When Pt substituting for In (Pt_In) in cubic indium sesquioxide (S6-symmetric In site, charge +2, 1 unpaired electron, no free-carrier scattering, 1e20 defects/cm³) is calculated with HSE06 (partly with r2SCAN force constants) + T-matrix and Boltzmann transport (remark: the same calculation in r2SCAN missed its lab check on dopants that give free carriers; leaves out scattering by the defect's spin or reorientation), the average phonon-defect scattering rate at 0.5 THz due to the mass difference only is 0.0074 ns⁻¹, the average phonon-defect scattering rate at 1 THz due to the mass difference only is 0.13 ns⁻¹, the average phonon-defect scattering rate at 1.5 THz due to the mass difference only is 0.87 ns⁻¹, the average phonon-defect scattering rate at 2 THz due to the mass difference only is 4.8 ns⁻¹, the average phonon-defect scattering rate at 3 THz due to the mass difference only is 36 ns⁻¹ and the average phonon-defect scattering rate at 4 THz due to the mass difference only is 26 ns⁻¹.
We ran r2SCAN + T-matrix and Boltzmann transport on vanadium substituting for Zn in ZnO (zinc(II) oxide) (charge +1, 2 unpaired electrons, no free-carrier scattering, 1e20 defects/cm³) (remark: this method missed its lab check on dopants that give free carriers; leaves out scattering by the defect's spin or reorientation) and found that its average phonon-defect scattering rate at 1.5 THz due to the mass difference only is 0.045 ns⁻¹, its average phonon-defect scattering rate at 2 THz due to the mass difference only is 0.16 ns⁻¹, its average phonon-defect scattering rate at 3 THz due to the mass difference only is 2.1 ns⁻¹ and its average phonon-defect scattering rate at 4 THz due to the mass difference only is 4.2 ns⁻¹.
When B on Zr's site in monoclinic ZrO2 (P21/c) (charge -1, B relaxed off the site, like an interstitial beside a vacancy, no free-carrier scattering, 1e20 defects/cm³) is calculated with HSE06 (partly with r2SCAN force constants) + T-matrix and Boltzmann transport (remark: the same calculation in r2SCAN missed its lab check on dopants that give free carriers; the host's anharmonic force constants fit less well than usual), the average phonon-defect scattering rate at 8 THz due to the mass difference only is 54 ns⁻¹.
When Sb substituting for Ga (Sb_Ga) in ZnInGaO4 (IGZO) (No. 160) (ordered model, charge +2, no free-carrier scattering, 1e20 defects/cm³) is calculated with r2SCAN + T-matrix and Boltzmann transport (remark: this method missed its lab check on dopants that give free carriers; the real, disordered material conducts heat much less well), the average phonon-defect scattering rate at 1.5 THz due to the mass difference only is 0.36 ns⁻¹.
We ran r2SCAN + T-matrix and Boltzmann transport on Co substituting for Ge (Co_Ge) in zinc-blende GeSi (ordered model, neutral, 1 unpaired electron, 1e20 defects/cm³) (remark: this method missed its lab check; leaves out scattering by the defect's spin or reorientation; rough, as its electronic state depends on the k-points; the real, disordered material conducts heat much less well) and found that its average phonon-defect scattering rate at 0.5 THz due to the mass difference only is 0.00034 ns⁻¹, its average phonon-defect scattering rate at 1 THz due to the mass difference only is 0.0058 ns⁻¹, its average phonon-defect scattering rate at 1.5 THz due to the mass difference only is 0.033 ns⁻¹, its average phonon-defect scattering rate at 2 THz due to the mass difference only is 0.14 ns⁻¹, its average phonon-defect scattering rate at 3 THz due to the mass difference only is 1.9 ns⁻¹ and its average phonon-defect scattering rate at 4 THz due to the mass difference only is 4.4 ns⁻¹.
We ran HSE06 (partly with r2SCAN force constants) + T-matrix and Boltzmann transport on Rh substituting for Ga (Rh_Ga) in β-gallia (octahedral Ga site, neutral, 1e20 defects/cm³) (remark: the same calculation in r2SCAN missed its lab check; the longest shear waves are probably too slow) and found that its average phonon-defect scattering rate at 1 THz due to the mass difference only is 0.019 ns⁻¹.
When a Te substitutional (Te_Si) in Si (elemental silicon) (neutral, 1e20 defects/cm³) is calculated with r2SCAN + T-matrix and Boltzmann transport (remark: this method missed its lab check; rough, as its electronic state depends on the k-points; sensitive to a small gap between the defect's levels), the average phonon-defect scattering rate at 1 THz due to the mass difference only is 0.40 ns⁻¹, the average phonon-defect scattering rate at 1.5 THz due to the mass difference only is 2.8 ns⁻¹, the average phonon-defect scattering rate at 2 THz due to the mass difference only is 17 ns⁻¹, the average phonon-defect scattering rate at 3 THz due to the mass difference only is 330 ns⁻¹, the average phonon-defect scattering rate at 4 THz due to the mass difference only is 88 ns⁻¹ and the average phonon-defect scattering rate at 6 THz due to the mass difference only is 63 ns⁻¹.
We ran HSE06 (partly with r2SCAN force constants) + T-matrix and Boltzmann transport on Br on the As site in zinc-blende InAs (F-43m) (+2 charge state, 1 × 10²⁰ defects per cm³, excluding phonon scattering by free carriers) (remark: the same calculation in r2SCAN missed its lab check on dopants that give free carriers) and found that its average phonon-defect scattering rate at 0.5 THz due to the mass difference only is 0.00011 ns⁻¹, its average phonon-defect scattering rate at 1 THz due to the mass difference only is 0.0025 ns⁻¹, its average phonon-defect scattering rate at 1.5 THz due to the mass difference only is 0.036 ns⁻¹ and its average phonon-defect scattering rate at 2 THz due to the mass difference only is 0.043 ns⁻¹.
We ran HSE06 (partly with r2SCAN force constants) + T-matrix and Boltzmann transport on Ta substituting for C (Ta_C) in 4H-carborundum (4H polytype, quasi-cubic (k) C site, charge +2, 1 unpaired electron, Ta relaxed off the site, no free-carrier scattering, 1e20 defects/cm³) (remark: the same calculation in r2SCAN missed its lab check on dopants that give free carriers; leaves out scattering by the defect's spin or reorientation; from a small supercell, whose images affect the defect strongly) and found that its average phonon-defect scattering rate at 2 THz due to the mass difference only is 4.1 ns⁻¹, its average phonon-defect scattering rate at 3 THz due to the mass difference only is 49 ns⁻¹, its average phonon-defect scattering rate at 4 THz due to the mass difference only is 660 ns⁻¹, its average phonon-defect scattering rate at 6 THz due to the mass difference only is 150 ns⁻¹, its average phonon-defect scattering rate at 8 THz due to the mass difference only is 64 ns⁻¹ and its average phonon-defect scattering rate at 12 THz due to the mass difference only is 80 ns⁻¹.
When a Sr substitutional (Sr_Ge) in Ge (germanium) (charge -2, Sr relaxed off the site, like an interstitial beside a vacancy, no free-carrier scattering, 1e20 defects/cm³) is calculated with HSE06 (partly with r2SCAN force constants) + T-matrix and Boltzmann transport (remark: the same calculation in r2SCAN missed its lab check on dopants that give free carriers; from a small supercell, whose images affect the defect strongly; rough, as an atom is too loosely held to be harmonic), the average phonon-defect scattering rate at 0.5 THz due to the mass difference only is 0.00045 ns⁻¹, the average phonon-defect scattering rate at 1 THz due to the mass difference only is 0.0084 ns⁻¹, the average phonon-defect scattering rate at 1.5 THz due to the mass difference only is 0.062 ns⁻¹, the average phonon-defect scattering rate at 2 THz due to the mass difference only is 0.57 ns⁻¹, the average phonon-defect scattering rate at 3 THz due to the mass difference only is 1.3 ns⁻¹ and the average phonon-defect scattering rate at 4 THz due to the mass difference only is 0.61 ns⁻¹.
When F on Se's site in zinc-blende ZnSe (F-43m) (charge +1, F relaxed off the site, no free-carrier scattering, 1e20 defects/cm³) is calculated with HSE06 (partly with r2SCAN force constants) + T-matrix and Boltzmann transport (remark: the same calculation in r2SCAN missed its lab check on dopants that give free carriers), the average phonon-defect scattering rate at 0.5 THz due to the mass difference only is 0.015 ns⁻¹, the average phonon-defect scattering rate at 1 THz due to the mass difference only is 0.26 ns⁻¹, the average phonon-defect scattering rate at 1.5 THz due to the mass difference only is 1.5 ns⁻¹, the average phonon-defect scattering rate at 2 THz due to the mass difference only is 6.9 ns⁻¹ and the average phonon-defect scattering rate at 3 THz due to the mass difference only is 21 ns⁻¹.
We ran PBEsol (partly with r2SCAN force constants) + T-matrix and Boltzmann transport on C substituting for Zn (C_Zn) in ZnTe (zinc telluride) (neutral, 1e20 defects/cm³) (remark: the same calculation in r2SCAN missed its lab check; from a small supercell, whose images affect the defect strongly) and found that its average phonon-defect scattering rate at 0.5 THz due to the mass difference only is 0.017 ns⁻¹, its average phonon-defect scattering rate at 1 THz due to the mass difference only is 0.41 ns⁻¹, its average phonon-defect scattering rate at 1.5 THz due to the mass difference only is 5.1 ns⁻¹ and its average phonon-defect scattering rate at 2 THz due to the mass difference only is 17 ns⁻¹.
When Re substituting for Mg (Re_Mg) in MgO (magnesia) (charge -1, no free-carrier scattering, 1e20 defects/cm³) is calculated with PBEsol (partly with r2SCAN force constants) + T-matrix and Boltzmann transport (remark: the same calculation in r2SCAN missed its lab check on dopants that give free carriers), the average phonon-defect scattering rate at 2 THz due to the mass difference only is 12 ns⁻¹, the average phonon-defect scattering rate at 3 THz due to the mass difference only is 500 ns⁻¹, the average phonon-defect scattering rate at 4 THz due to the mass difference only is 170 ns⁻¹, the average phonon-defect scattering rate at 6 THz due to the mass difference only is 45 ns⁻¹, the average phonon-defect scattering rate at 8 THz due to the mass difference only is 25 ns⁻¹ and the average phonon-defect scattering rate at 12 THz due to the mass difference only is 20 ns⁻¹.
When Cr substituting for Al (Cr_Al) in AlAs (aluminium arsenide) (charge -1, 4 unpaired electrons, no free-carrier scattering, 1e20 defects/cm³) is calculated with PBEsol (partly with r2SCAN force constants) + T-matrix and Boltzmann transport (remark: the same calculation in r2SCAN missed its lab check on dopants that give free carriers; leaves out scattering by the defect's spin or reorientation; from a small supercell, whose images affect the defect strongly; sensitive to a small gap between the defect's levels), the average phonon-defect scattering rate at 0.5 THz due to the mass difference only is 0.0023 ns⁻¹, the average phonon-defect scattering rate at 1 THz due to the mass difference only is 0.044 ns⁻¹, the average phonon-defect scattering rate at 1.5 THz due to the mass difference only is 0.34 ns⁻¹, the average phonon-defect scattering rate at 2 THz due to the mass difference only is 2.7 ns⁻¹, the average phonon-defect scattering rate at 3 THz due to the mass difference only is 7.5 ns⁻¹ and the average phonon-defect scattering rate at 4 THz due to the mass difference only is 5.7 ns⁻¹.